LDA predicts that a nanosheet of ZrSn2S6 (C2/m) (2 layers) has a cleavage energy E_cl of 0.24 J/m^2.
PBE+D3(BJ) gives a nanosheet of TiSnS4 (Cm) (3 layers) a cleavage energy E_cl of 0.40 J/m^2.
r²SCAN+rVV10 predicts that a sheet of In3GaSe3S (Pm) (1 layer) has a cleavage energy E_cl of 0.25 J/m^2.
r²SCAN+rVV10 predicts that a nanosheet of 6R-PbI2 (R-3m) (3 layers) has a cleavage energy E_cl of 0.18 J/m^2.
r²SCAN+D3(BJ) predicts that a nanosheet of ordered GaSe0.5S0.5 (Cm) (1 layer) has a cleavage energy E_cl of 0.24 J/m^2.
PBE+D3(BJ) gives a nanosheet of TiSn2S6 (C2/m) (1 layer) a cleavage energy E_cl of 0.36 J/m^2.
PBE+D3(BJ) predicts that a nanosheet of BiSbTe3 (R3m) (3 layers) has a cleavage energy E_cl of 0.47 J/m^2.
PBEsol+D3(BJ) gives a nanosheet of 2H-SnS2 (4 layers) a cleavage energy E_cl of 0.54 J/m^2.
PBE+D3 gives a sheet of Sn2SSe3 (Pm) (3 layers) a cleavage energy E_cl of 0.35 J/m^2.
SevenNet-0+D3(BJ) (machine-learned potential) gives a nanosheet of ordered Mg0.5Zn0.5Cl2 (C2/m) (2 layers) a cleavage energy E_cl of 0.18 J/m^2.
PBE+D3(BJ) predicts that a nanosheet of Hg3B2O6 (R-3c) (1 layer) has a cleavage energy E_cl of 0.37 J/m^2.
rev-vdW-DF2 predicts that a nanosheet of SnCuO2 (Cm) (2 layers) has a cleavage energy E_cl of 0.39 J/m^2.
rev-vdW-DF2 predicts that a nanosheet of BN (P-6m2) (4 layers) has a cleavage energy E_cl of 0.39 J/m^2.
PBEsol+D3(BJ) predicts that a sheet of As2S3 (P-1) (2 layers) (remark: doubtful: it includes the strain energy of another functional's geometry) has a cleavage energy E_cl of 0.65 J/m^2.
r²SCAN+rVV10 gives a nanosheet of SnO (Pmn2_1) (1 layer) a cleavage energy E_cl of 0.36 J/m^2.
PBE+D3(BJ) gives a nanosheet of In2Ga4SeS5 (Cm) (1 layer) a cleavage energy E_cl of 0.29 J/m^2.